Calculated properties

Q: What does DFT-PBEsol give for BAl2AsSb2 (space group Cm)?
A: The lowest optical phonon at the zone centre (negative if imaginary) is 67.07 cm⁻¹.

Task: estimate the PET-MAD-S 1.6 (machine-learned potential) result for monoclinic zirconium(IV) oxide ((100)-plane biaxial strain: -1.6%).
Answer: energy relative to the unstrained cell 7.023 meV/atom and mean in-plane stress, positive in tension -5.913 GPa

Task: estimate the DFT-PBE result for trigonal magnesium silicon diphosphide (space group P3m1) (remark: without LO-TO splitting).
Answer: top optical phonon 534 cm⁻¹

Task: estimate the PET-OMat-S (machine-learned potential) result for ScAlN2 (space group P-6m2).
Answer: volume 11.9 Å³ per atom

Q: What does DFT-PBE give for Bi7Sb (space group R3m) (+2% uniaxial strain along [0001])?
A: The energy relative to the unstrained cell is 0.960 meV/atom and the uniaxial stress, positive in tension is 0.429 GPa.

Q: What does DFT-PBEsol give for hexagonal Co6PtNi (space group P-6m2) (remark: doubtful: the cell isn't fully relaxed)?
A: The net moment is 1.36 μB per atom.

Q: What does DFT-PBE give for Al4N3As (space group Pmm2)?
A: The volume is 12.9 Å³ per atom.

Task: estimate the PBE+U result for tetragonal Mg2CoSi2O7 (space group P-42_1m).
Answer: lattice constant a 7.614 Å and lattice constant c 5.002 Å

Task: estimate the GFN1-xTB (tight binding) result for rhombohedral AuCu6 (space group R-3m).
Answer: bulk modulus 79 GPa

Task: estimate the MACE-MPA-0 (machine-learned potential) result for monoclinic AuCu3Sn4 (space group P2/m) ((001)-plane biaxial strain: +1.5%).
Answer: volume 20.8 Å³ per atom

Task: estimate the DFT-PBEsol result for alpha-quartz silicon(IV) oxide (space group P3_121) ((0001)-plane biaxial strain: +2.4%).
Answer: mean electron mass 0.51 electron masses
Measurements on SiO2 (amorphous) find an electron mass of 0.5 m_e (film, tunnelling effective mass, thermally grown thin oxide, Fowler-Nordheim tunnelling).

Q: What does DFT-PBE give for wurtzite indium mononitride (space group P6_3mc)?
A: The energy of formation is 0.08 eV per atom.
Measurements on it find a formation enthalpy of -4.8 kcal/mol, or -0.104 eV/atom (298 K).

Q: What does PET-OMAD-S (machine-learned potential) give for 4H-SiC (space group P63mc) (+1% uniaxial strain along [0001])?
A: The energy relative to the unstrained cell is 1.675 meV/atom and the uniaxial stress, positive in tension is 5.093 GPa.

Task: estimate the DFT-r2SCAN result for diamond-cubic germanium (space group Fd-3m).
Answer: bulk modulus 72 GPa
Experiment gives it a bulk modulus of 77.8 GPa.

Task: estimate the r2SCAN+rVV10 result for orthorhombic Ta2Nb2AsP3 (space group Pmm2) (uniaxial [100] strain of +1.2%) (remark: doubtful: the k-mesh, or the interpolation on it, may be too coarse).
Answer: density of states within about 0.2 eV of the Fermi level 0.106 states/eV per atom

Q: What does DFT-PBE give for monoclinic PtNi4 (space group C2/m) (collinear AFM, moments changing sign from one (010) plane to the next)?
A: The net moment is 0.00 μB per atom.

Task: estimate the r2SCAN+D3(BJ) result for tetragonal Ba2PbSnO6 (space group P4/mmm) (uniaxial [110] strain of +0.5%).
Answer: calculated band gap 0.00 eV

Q: What does DFT-PBE give for Sc2InGaAl2N6 (space group C2) (C2 order with 43% unlike pairs) (remark: doubtful: it includes the strain energy of another functional's geometry)?
A: The energy of formation is -0.92 eV per atom.

Q: What does DFT (LDA) give for CsRbGe2I6 (space group Pm)?
A: The mean electron mass is 0.46 electron masses.

Q: What does DFT-PBE give for ScAl3B2N6 (space group P3m1) (at 4 GPa)?
A: The mean electron mass is 1.78 electron masses.

Task: estimate the PBE+D3(BJ) result for trigonal titanium disulphide (space group P-3m1) ((0001)-plane biaxial strain: +1.5%).
Answer: strain normal to the (0001) plane -0.586 %

Task: estimate the DFT-r2SCAN result for triclinic SbTiNbO6 (space group P-1) ((001)-plane biaxial strain: -1%).
Answer: longest distance from Ti to its first shell of neighbours 2.143 Å and strain normal to the (001) plane 0.663 %

Q: What does DFT-PBEsol give for PtCuGe2 (space group Pnnm)?
A: The density of states within about 0.2 eV of the Fermi level is 0.338 states/eV per atom.

Task: estimate the MS2 result for tetragonal SiGa (space group I-4m2) (remark: doubtful: it includes the strain energy of another functional's geometry).
Answer: energy of formation 0.38 eV per atom